[r2SCAN] Zr2CoP in P21/m: normalized volume derivative of the magnetic moment, (V/M)(dM/dV) = 6.76, K = 148 GPa